{"formula": "Ac2O3", "sg": "P-3m1", "xc": "OFR2", "electron band mass [m₀]": 0.32}
{"formula": "C₉H₈BrNO₂", "sg": "P-1", "case": "P = 8 GPa", "xc": "HSE06+D3", "remark": "doubtful", "electron band mass [m₀]": 2.86}
{"formula": "RbScTe₂", "sg": "R-3m", "xc": "MS1", "electron band mass [m₀]": 0.67}
{"formula": "SnSe", "sg": "P2₁/m", "xc": "HSE06 hybrid DFT", "remark": "doubtful", "electron band mass [m₀]": 0.21}
{"formula": "Mg₄SeSTe₂", "sg": "P1", "xc": "GGA-PBEsol", "electron band mass [m₀]": 0.21}
{"formula": "MgCdMn₂Te₄", "sg": "R3m", "xc": "HSE12s", "remark": "not the ground state", "electron band mass [m₀]": 0.14}
{"formula": "orthorhombic FeSi₂", "case": "(100) plane strained biaxially by -1.5%", "xc": "GGA-PBEsol", "remark": "doubtful", "electron band mass [m₀]": 5.08}
{"formula": "SbAs7O12", "sg": "P1", "xc": "PBEsol+D3", "electron band mass [m₀]": 1.18}
{"formula": "C₆H₆N₂O₂Te", "sg": "P-1", "case": "P = 2 GPa", "xc": "r2SCAN+D3(BJ)", "remark": "doubtful", "electron band mass [m₀]": 2.42}
{"formula": "C₂HgN₂", "sg": "I-42d", "case": "P = 2 GPa", "xc": "rev-vdW-DF2", "remark": "doubtful", "electron band mass [m₀]": 1.51}
{"formula": "C₁₆H₄Cl₄N₄", "sg": "P-1", "case": "P = 1.5 GPa", "xc": "rVV10", "electron band mass [m₀]": 1.83}
{"formula": "KScTe₂", "sg": "R-3m", "xc": "r2SCAN meta-GGA", "electron band mass [m₀]": 0.66}